DFT results

We ran r²SCAN on crystalline NbWC2 on amorphous ZrO2 with 2 O/nm² between them (remark: a learned potential made the glass) and found that its vacuum WF of the gate electrode with the dielectric removed is 5.659 eV and its work of adhesion W_ad for rigid separation is 3.211 J/m².
When the Cr(110)–β-gallia-structured Ga2O3(010) interface is calculated with r2SCAN+rVV10 with HSE06 band edges (remark: the interface didn't stay intact), the n-type Schottky barrier is 0.36 eV.